Within revPBE, C1 N1 Ta1 Zr1 (space group P4/mmm) is found to have a N(E) within ~0.2 eV of E_F of 0.316 states/eV per atom and an average v_F of 9.030 10⁵ m/s.
Within PBE, Al2 Ni1 Ta1 (space group I4/mmm) (under 4.5 GPa) is found to have a N(E) within ~0.2 eV of E_F of 0.826 states/eV per atom and an average v_F of 2.659 10⁵ m/s.
Within RPBE, W (space group P63/mmc) is found to have a N(E) within ~0.2 eV of E_F of 1.003 states/eV per atom.
O6 Pb1 Ru2 Sn1 (space group P4/mmm) (under 8 GPa) was studied in LDA (remark: doubtful: the k-mesh, or the interpolation on it, may be too coarse), where its N(E) within ~0.2 eV of E_F equals 0.915 states/eV per atom.
N1 V1 (space group F-43m) was studied in PBEsol, where its N(E) within ~0.2 eV of E_F equals 0.949 states/eV per atom and its average v_F equals 2.537 10⁵ m/s.
Within PBEsol, Cu1 O2 Zn1 (space group P-4m2) is found to have a N(E) within ~0.2 eV of E_F of 0.643 states/eV per atom, an average v_F of 1.936 10⁵ m/s, a DOS spin polarization near E_F of -32.67 %, a modulus of rigidity (Hill average) of 28.78 GPa, a Young's modulus E in the Hill approximation of 80.99 GPa and a C11 of 198.1 GPa.
TaPtSe4 (space group P2/m) (on the lattice of TaPtS4) was studied in r2SCAN, where its N(E) within ~0.2 eV of E_F equals 0.591 states/eV per atom.
Ta3Nb2C5 (space group R-3m) was studied in LDA (VWN), where its N(E) within ~0.2 eV of E_F equals 0.331 states/eV per atom.
Ca2 Fe1 Mo1 Si2 (space group P-4m2) (under 1.5 GPa) was studied in PBE, where its N(E) within ~0.2 eV of E_F equals 0.616 states/eV per atom, its DOS spin polarization near E_F equals 33.19 % and its largest single-site spin moment (m_max) equals 2.301 μB.
O2 Ru1 (space group P4_2/mnm) (uniaxially strained by -1% along [001]) was studied in PW91, where its N(E) within ~0.2 eV of E_F equals 0.608 states/eV per atom, its ΔE vs. the undeformed cell equals 1.318 meV/atom and its tension-positive uniaxial stress equals -3.910 GPa.
AuCuSn2 (space group Pnnm) (-1% uniaxial strain along [010]) was studied in PBE, where its N(E) within ~0.2 eV of E_F equals 0.333 states/eV per atom, its ΔE vs. the undeformed cell equals 0.261 meV/atom and its tension-positive uniaxial stress equals -0.514 GPa.
Within LDA, Co3 Mn1 (space group Pm-3m) (remark: not the ground state; doubtful) is found to have a N(E) within ~0.2 eV of E_F of 1.932 states/eV per atom and an average v_F of 2.211 10⁵ m/s.
Within vdW-DF-C09, V2SSe3 (space group P3m1) is found to have a N(E) within ~0.2 eV of E_F of 0.567 states/eV per atom, a DOS spin polarization near E_F of -35.70 % and a largest single-site spin moment (m_max) of 0.795 μB.
Within LDA, Hf1 N2 Zr1 (space group P-6m2) (under biaxial strain of +1.5% in the (10-10) plane) is found to have a N(E) within ~0.2 eV of E_F of 0.275 states/eV per atom.
hcp Y (space group P6_3/mmc) (uniaxially strained by -1.5% along [11-20]) was studied in PBEsol, where its N(E) within ~0.2 eV of E_F equals 1.963 states/eV per atom, its average v_F equals 2.546 10⁵ m/s, its ΔE vs. the undeformed cell equals 1.587 meV/atom and its tension-positive uniaxial stress equals -0.997 GPa.
A free-standing 2D crystal of Mo1 Re1 S4 (in-plane uniaxial ε = +1.6%, ⊥ shortest lattice translation) was studied in PBE, where its N(E) within ~0.2 eV of E_F equals 0.486 states/eV per atom.
Cu (space group Im-3m) was studied in PBEsol, where its N(E) within ~0.2 eV of E_F equals 0.322 states/eV per atom and its average v_F equals 10.57 10⁵ m/s.
Se1 Te1 Zr1 (space group P-6m2) (uniaxially strained by +1% along [11-20]) was studied in PBE+D3(BJ) (remark: doubtful), where its N(E) within ~0.2 eV of E_F equals 0.407 states/eV per atom.
Mo1 Nb1 S4 (space group R3m) (uniaxially strained by -0.8% along [1-100]) was studied in LDA, where its N(E) within ~0.2 eV of E_F equals 0.408 states/eV per atom, its ΔE vs. the undeformed cell equals 0.653 meV/atom and its tension-positive uniaxial stress equals -1.556 GPa.
CoFe (space group Pm-3m) (+3% uniaxial strain along [111]) was studied in RPBE, where its N(E) within ~0.2 eV of E_F equals 0.638 states/eV per atom, its DOS spin polarization near E_F equals -55.06 % and its largest single-site spin moment (m_max) equals 2.899 μB. Experiment gives unstrained CoFe (ordered CsCl type, Pm-3m) an ordered moment of 3.05 μB (for Fe, approximate).
Within r2SCAN, Rh (space group Fm-3m) is found to have a N(E) within ~0.2 eV of E_F of 1.256 states/eV per atom, an average v_F of 6.328 10⁵ m/s, a modulus of rigidity (Hill average) of 165.9 GPa, a Young's modulus E in the Hill approximation of 416.4 GPa, a C11 of 451.6 GPa and a C12 of 199.0 GPa. When it is measured, the shear modulus is 153 GPa, the Young's modulus is 386 GPa (293 K, 99% purity), the C11 is 413 GPa (single crystal) and the C12 is 194 GPa (fcc, 300 K).
Bi1 Fe1 O3 (space group R3m) was studied in PBEsol, where its N(E) within ~0.2 eV of E_F equals 0.552 states/eV per atom, its DOS spin polarization near E_F equals -57.76 %, its largest single-site spin moment (m_max) equals 2.513 μB and its relative energy E_rel (reference: C2/m structure) equals 14.80 meV/atom. As measured, Bi1 Fe1 O3 (perovskite, R3c) has an ordered moment of 3.7 μB (for Fe, neutron diffraction).
Within PBEsol, cubic BaFeO3 is found to have a N(E) within ~0.2 eV of E_F of 0.231 states/eV per atom, a DOS spin polarization near E_F of -21.37 % and a largest single-site spin moment (m_max) of 2.813 μB.
Ge1 Si1 (space group Iba2) (under biaxial strain of +2.4% in the (001) plane) was studied in PBEsol, where its N(E) within ~0.2 eV of E_F equals 0.140 states/eV per atom, its ΔE vs. the undeformed cell equals 10.67 meV/atom and its mean in-plane stress (negative in compression) equals 3.692 GPa.